crystal & space group & system & method & remark & result \\
\hline
exchange reaction GeCl₄(g) + Al(C₂H₅)₃(g) → GeCl₃CH₂CH₃(g) + Al(C₂H₅)₂Cl(g) & - & - & ωB97M-V//ωB97X-D3(BJ) & not checked against measurements & Δ_rH(298 K) -137.5 kJ mol⁻¹; reaction Gibbs free energy (T = 100 °C, p = 1 bar) -143.8 kJ mol⁻¹; reaction Gibbs free energy (T = 200 °C, p = 1 bar) -145.5 kJ mol⁻¹; reaction Gibbs free energy (T = 300 °C, p = 1 bar) -147.2 kJ mol⁻¹; reaction Gibbs free energy (T = 400 °C, p = 1 bar) -148.9 kJ mol⁻¹ \\
IrO2 & P42/mnm & rutile-type structure, in tension along [100], other stresses relaxed & GGA-PBEsol & not checked against measurements & engineering tensile strain at peak stress 30 % \\
adsorbate-free Si(100) with buckled Si-Si dimers in a p(2×2) arrangement & - & C atom (bonded to O and Cr, and to Si of the surface) of intact adsorbed Cr(CO)6, adsorbed at an areal density of 0.85/nm² & r2SCAN on r2SCAN+rVV10 geometries & less sure, as electrons probably drifted into a level that the hole pulls down & final-state Bader charge of C, including the core-hole charge -0.53 e; core-hole-induced increase in the adsorbate's Bader electron count (overestimates CT) 0.44 \\
orthorhombic Pbca (antipolar) ZrO₂ doped with Si at a 3.12% cation-site fraction and made O-deficient by uncompensated vacancies on 1.56% of O sites & - & fully relaxed, single Zr₃₁SiO₆₃ SQS & r2SCAN+rVV10 & not checked against measurements & smallest pseudocubic lattice constant 5.026 Å; b_pc (a_pc ≤ b_pc ≤ c_pc) 5.094 Å; largest pseudocubic lattice parameter 5.265 Å \\
amorphous silicon oxycarbide with 9% C and no H (modelled as Si42C10O64) & - & reaction Si-O + H2 → Si-H + H-O of one molecule with one Si-O bond, at one 1.7 Å bond picked for a low transition state, with the attacked Si bonded to 3 O and 1 C, and the leaving O to 2 Si at an angle of 125° to the bond & PBE0-D3(BJ) on r2SCAN+rVV10 geometries & the glass is a bond-switching model & calculated supercell bandgap at the Γ point prior to insertion of the molecule 7.16 eV; calculated Γ-point electronic gap of the cell in the initial state (molecule in place, not yet reacted) 7.19 eV; calculated transition-state band gap at Γ 7.37 eV; calculated E_g(Γ) of the product cell 7.44 eV \\
the gas-phase reaction PH2(NiPr2) → PH2 + NiPr2 & - & - & a collision-limit estimate on ωB97M-V//PBE0-D3(BJ) & not checked against measurements & log₁₀ of the upper-bound high-pressure-limit rate coefficient in s⁻¹ at 200 °C -10.9; log₁₀ of the upper-bound high-pressure-limit rate coefficient in s⁻¹ at 300 °C -5.6; log₁₀ of the upper-bound high-pressure-limit rate coefficient in s⁻¹ at 400 °C -2.0 \\
gas-phase reaction MoOBr3 + NH3 → MoOBr2(NH2) + HBr & - & - & ωB97M-V//PBE0-D3(BJ) & not checked against measurements & ΔH_rxn at 298 K 38.8 kJ mol⁻¹; Gibbs energy change on reaction at 298 K and 1 bar 41 kJ mol⁻¹; Gibbs energy change on reaction at 500 K and 1 bar 40 kJ mol⁻¹; Gibbs energy change on reaction at 700 K and 1 bar 39 kJ mol⁻¹ \\
gas-phase oxidative addition Rh(C2H4)Cp + HCl → RhH(C2H4)CpCl & - & - & ωB97M-V//ωB97X-D3(BJ) & this method missed its lab check on transition metals' reaction enthalpies & Δ_rH(298 K) -128.8 kJ mol⁻¹; reaction Gibbs free energy (T = 100 °C, p = 1 bar) -74.5 kJ mol⁻¹; reaction Gibbs free energy (T = 200 °C, p = 1 bar) -59.7 kJ mol⁻¹; reaction Gibbs free energy (T = 300 °C, p = 1 bar) -45.0 kJ mol⁻¹; reaction Gibbs free energy (T = 400 °C, p = 1 bar) -30.3 kJ mol⁻¹ \\
an isolated pair of neutral He and Ar atoms & - & lowest electronic state found, relative to the separate atoms & scalar-relativistic ωB97M-V & the same calculation in r2SCAN missed its lab check on noble gases' repulsion below 80 eV & pair interaction energy at an interatomic distance of 0.25 Å 622.8 eV; pair interaction energy at an interatomic distance of 0.3 Å 440.0 eV; pair interaction energy at an interatomic distance of 0.35 Å 317.3 eV; pair interaction energy at an interatomic distance of 0.4 Å 231.9 eV; pair interaction energy at an interatomic distance of 0.45 Å 171.8 eV; pair interaction energy at an interatomic distance of 0.5 Å 129.1 eV \\
adlayer of NiCp on Ni-terminated δ-Ni2Si(100) (axes b < a < c) & - & 1.57 nm² surface supercell & RPBE//rev-vdW-DF2 & not checked against measurements & adsorbate formation energy averaged over the layer, 5.7 nm⁻², with chemical potentials set by Ni(s), CH₄(g) and H₂(g) 7.56 eV \\
gaseous MoCl4(PMe3)2⁺ & - & doublet, cation of: tetrachlorobis(trimethylphosphine)molybdenum & ωB97X-D3(BJ) & - & shortest centre–ligand Mo–Cl bond distance 2.272 Å; longest centre–ligand distance r_max(Mo–Cl) 2.293 Å; distance between the central Mo atom and a coordinating P atom 2.500 Å; smallest Cl–Mo–Cl bond angle 82 degrees; largest ∠Cl–Mo–Cl 138 degrees; smallest angle subtended at molybdenum by its chlorine and phosphorus neighbours 78 degrees \\
clean Mo(110) surface & - & one impact of a neutral 35 eV Ar atom, normal incidence, impact parameters 0.87 Å to top-layer Mo and 0.84 Å to Mo at depth 2.1 Å, slab at 0 K, depth measured from the topmost host atom, positive inward & r2SCAN molecular dynamics & one trajectory, not a mean & depth z of the projectile 29.3 fs into the simulation -0.92 Å; depth z of the projectile 38.1 fs into the simulation -0.79 Å; depth z of the projectile 59.6 fs into the simulation -1.68 Å; depth z of the projectile 69 fs into the simulation -2.29 Å; depth z of the projectile 78.2 fs into the simulation -2.90 Å; depth z of the projectile 96.6 fs into the simulation -4.12 Å \\
cubic scandium trialuminide & Pm3̄m & one B atom captured by the Sc monovacancy, B with 4 Al and 1 Sc neighbors, incl. vacancy formation, μ_B from B₂H₆ with H₂ released, μ_Sc from pure Sc & r2SCAN+rVV10 on rescaled r2SCAN geometries & not checked against measurements; a site further from the vacancy may bind it more & energy of solution ΔE_sol (ZPE not included) 4.13 eV; zero-point-corrected dissolution energy (zero-point term from r²SCAN) 3.78 eV \\
net reaction MoI₄(g) + 9SiH₂Cl₂(g) = MoSi₂(s) + SiI₄(g) + 6SiHCl₃(g) + 6H₂(g) & - & - & RPBE//rev-vdW-DF2 & this method missed its lab check, putting depositions too far uphill & electronic contribution to the reaction energy -2.62 eV; thermodynamic driving force as ΔG of reaction at 200 °C, each gas at 1 bar -3.67 eV; thermodynamic driving force as ΔG of reaction at 300 °C, each gas at 1 bar -3.84 eV; thermodynamic driving force as ΔG of reaction at 400 °C, each gas at 1 bar -4.02 eV \\
amorphous In-Zn-O with In:Zn = 1:3 & - & In atom (neighbours O at 2.09, 2.13, 2.14, 2.16 and 2.17 Å; nearest metal Zn at 3.05 Å; 5.27 Å from the defect) at an O vacancy (charge +1; the missing O was bonded to 2 In and 2 Zn; nearest metals In at 1.8 Å, Zn at 2.3 Å, In at 2.6 Å, Zn at 3.2 Å and Zn at 3.3 Å) & LAK on r2SCAN geometries & a learned potential made the glass; it may ionize in a larger cell; this form is never the stable one in HSE06 & s-projected atomic spin population (PAW sphere) 0.002 electrons; p-electron spin moment of the atom within its PAW sphere 0.002 electrons; n_d↑ − n_d↓ in the atom's PAW sphere 0.000 electrons \\
orthorhombic titanium disilicide & Cmcm & one O atom captured by the Si monovacancy, most stable of the nonequivalent Si vacancy sites, O with 1 Si and 2 Ti neighbors & PBEsol on rescaled r2SCAN geometries & not checked against measurements & binding energy of interstitial oxygen to the vacancy excluding ZPE (positive for attraction) 1.16 eV; zero-point-corrected vacancy binding energy E_bind of interstitial O (ZPE from r2SCAN, positive when binding is favorable) 1.18 eV \\